Crystal & Symmetry & Method & Enthalpy of formation [eV per atom] \\
\hline
Ta2Ni9Zn & P4/mmm & r2SCAN meta-GGA & -0.28 \\
CsLaTiO4 & P2_1/m, monoclinic & HSE06 hybrid DFT & -3.02 \\